{"compound": "hydroxylated monoclinic HfO2(-111), with 2.3 terminal OH and 2.3 bridging OH per nm²", "system": "bis(ethylcyclopentadienyl)ruthenium adsorbed on a full inhibitor layer of aniline (bound by aniline + OH* → C6H6N* + H2O; 4.6 per nm²), less one molecule per cell,, 1.31 nm² cell", "method": "transition-state theory on r2SCAN+rVV10", "remark": "not checked against measurements; with estimated vibrations", "Arrhenius Ea for molecular desorption at 250 °C [eV]": 0.70, "log10 of the pre-exponential factor for molecular desorption in s⁻¹ at 250 °C": 18.2, "base-10 logarithm of the rate constant for desorption of the intact molecule in s⁻¹ at 150 °C": 9.8, "base-10 logarithm of the rate constant for desorption of the intact molecule in s⁻¹ at 250 °C": 11.5, "base-10 logarithm of the rate constant for desorption of the intact molecule in s⁻¹ at 350 °C": 12.5}
{"compound": "Si0.5Ge0.5(100):OH,H with OH on Si and H on Ge in each dimer, alternating sides along the row", "system": "reaction HfCl4 → HfCl3* + Cl* (opening one of the surface's Si-Si bonds), 1.22 nm² cell, gas at 10 Pa", "method": "transition-state theory on r2SCAN+rVV10", "remark": "this method missed its lab check on sticking probabilities; a lower path may exist; one random arrangement of the alloy; with estimated vibrations", "lg(A/s⁻¹) for the forward reaction of the adsorbed reactant, T = 250 °C": 12.8, "log10 of the forward rate constant from the adsorbed state (s⁻¹) at 250 °C": -13.3}
{"compound": "amorphous SiO2 with 4.1 OH per nm²", "system": "reaction [C2H3O2]* + Mo(MeCp)(CO)2(NO) → [C2H3O2]Mo(MeCp)(CO)(NO)* + CO (Mo(MeCp)(CO)2(NO) = dicarbonyl(methylcyclopentadienyl)(nitrosyl)molybdenum) at a full inhibitor layer of acetic acid (bound by AcOH + OH* → C2H3O2* + H2O; 3.4 per nm²), less one molecule per cell,, 1.45 nm² cell, gas at 10 Pa", "method": "transition-state theory on HSE06-D3(BJ)//r2SCAN+rVV10", "remark": "not checked against measurements; from a constrained structure, not a true saddle; one patch of a glass that a learned potential made; the slab has a lower form; with estimated vibrations", "Arrhenius activation energy of the reaction from the adsorbed state at 250 °C [eV]": 1.60, "log10 of the forward rate constant from the adsorbed state (s⁻¹) at 250 °C": -2.9, "log10 kr (reverse reaction, kr in s⁻¹) at 250 °C": 11.9, "log10 of the reaction probability at 250 °C": -14.4}
{"compound": "OH-terminated wurtzite ZnO(0001) with a bridging hydroxyl density of 5.6 nm⁻²", "system": "reaction Hf(NMe2)4 → Hf(NMe2)3* + NMe2* (Hf(NMe2)4 = tetrakis(dimethylamido)hafnium) at a full inhibitor layer of aniline (bound by aniline + OH* → C6H6N* + H2O; 4.9 per nm²), 1.44 nm² cell, gas at 10 Pa", "method": "transition-state theory on rev-vdW-DF2//r2SCAN+rVV10", "remark": "not checked against measurements; from a constrained structure, not a true saddle; the final products' energy is unknown; the polar slab has an unscreened field; with estimated vibrations", "log10 of net reaction events per site per second at 150 °C, disregarding competing reactions": -99.2, "log10 of net reaction events per site per second at 250 °C, disregarding competing reactions": -81.7, "log10 of net reaction events per site per second at 350 °C, disregarding competing reactions": -69.8}
{"compound": "bare W-terminated WC(0001)", "system": "tetrakis(dimethylamido)hafnium adsorbed on a full inhibitor layer of aniline (bound by aniline → C6H6N* + ½ H2; 3.4 per nm²), 0.88 nm² cell", "method": "transition-state theory on r2SCAN+rVV10", "remark": "not checked against measurements; crowded by its periodic images; the layer has a lower form; with estimated vibrations", "Arrhenius Ea for molecular desorption at 250 °C [eV]": 0.92, "log10 of the pre-exponential factor for molecular desorption in s⁻¹ at 250 °C": 19.1, "base-10 logarithm of the rate constant for desorption of the intact molecule in s⁻¹ at 150 °C": 8.1, "base-10 logarithm of the rate constant for desorption of the intact molecule in s⁻¹ at 250 °C": 10.3, "base-10 logarithm of the rate constant for desorption of the intact molecule in s⁻¹ at 350 °C": 11.7}
{"compound": "bare cubic TaN(100), distorted", "system": "reaction Hf(OiPr)4 → Hf(OiPr)3* + OiPr* (Hf(OiPr)4 = tetraisopropoxohafnium), 1.54 nm² cell", "method": "r2SCAN+rVV10", "remark": "a structure isn't fully relaxed; the ideal slab's distortion is peculiar to this cell", "dTS(Hf–O) of the bond cleaved in the reaction [angstrom]": 3.32, "lower bound on ν_imag of the transition state [cm^-1]": 61}
{"compound": "clean Co(0001) surface", "system": "dimethylbis(methylcyclopentadienyl)hafnium adsorbed, 1.47 nm² cell", "method": "r2SCAN+rVV10", "energy change on adsorption of the intact molecule (negative if bound) [eV]": -1.55}
{"compound": "clean Ru(0001) surface", "system": "reaction C8H20NSi* → CH2* + C7H18NSi* at a full inhibitor layer of butyl(dimethylamino)dimethylsilane (bound by SiMe2(nBu)(NMe2) → SiC8H20N* + ½ H2; 1.9 per nm²), 1.57 nm² cell", "method": "transition-state theory on optB88-vdW//r2SCAN+rVV10", "remark": "r2SCAN+rVV10 missed its lab check on layers' densities and losses; the products may lie far above their lowest places; with estimated vibrations", "log10 kr (reverse reaction, kr in s⁻¹) at 250 °C": 7.7}
{"compound": "OH-terminated a-MoO3 (4.1 OH/nm²) as a model for molybdenum native oxide", "system": "reaction O-H* + MoO2Cl2 → O-MoO2Cl* + HCl at a full inhibitor layer of ethanol (bound by EtOH + OH* → C2H5O* + H2O; 3.4 per nm²), less one molecule per cell,, 1.46 nm² cell", "method": "optB88-vdW//r2SCAN+rVV10", "remark": "not checked against measurements; one patch of a glass that a learned potential made", "ΔEr for forming the adsorbed products from the non-interacting reactants [eV]": -0.51}
{"compound": "OH-terminated hexagonal La2O3(0001) at a coverage of 10.0 OH nm⁻²", "system": "bis(ethylcyclopentadienyl)ruthenium adsorbed on a full inhibitor layer of aniline (bound by aniline + OH* → C6H6N* + H2O; 3.3 per nm²), less one molecule per cell,, 1.20 nm² cell, gas at 10 Pa", "method": "transition-state theory on optB88-vdW//r2SCAN+rVV10", "remark": "not checked against measurements; the slab has a lower form; the surface has many forms, and lower ones may exist; with estimated vibrations", "log10 of the equilibrium fractional coverage by the intact molecule at 250 °C, ignoring reactions": -4.1}
{"compound": "H-passivated Ge(100)-2×1 with each dimer atom bonded to one H", "system": "reaction Ge-H* + MoCl5 → Ge-Cl* + MoHCl4, 1.28 nm² cell", "method": "HSE06-D3(BJ)//r2SCAN+rVV10", "remark": "not checked against measurements", "ΔE, separated reactants → separated products [eV]": -0.23}
{"compound": "clean Cu(111) vs. SiOCH modelled as methylated a-SiO2 with 2.8 Si-CH3/nm² and 1.4 OH/nm²", "system": "initial uptake of (tert-butylimido)tris(dimethylamido)tantalum with no inhibitor, precursor at 10 Pa", "method": "transition-state theory on optB88-vdW//r2SCAN+rVV10 (no better than guessing on published processes)", "remark": "r2SCAN+rVV10 missed its lab check on sticking probabilities; first steps on ideal surfaces, not a film's selectivity; one patch of a glass that a learned potential made; the limits are for a further step that takes 1 s or no time; the slab may have a lower form; this approach missed its lab check on selectivity; uptake on Cu(111) may be too high; uptake on SiOCH may be too high", "lower bound on log10 of the ratio of uptake rates, Cu(111) to SiOCH, at 250 °C": -2.2, "lower bound on log10 of the ratio of uptake rates, Cu(111) to SiOCH, at 350 °C": -3.2, "upper bound of log_10(r_Cu(111)/r_SiOCH), r = uptake rate, at 250 °C": -0.7, "upper bound of log_10(r_Cu(111)/r_SiOCH), r = uptake rate, at 350 °C": -2.0}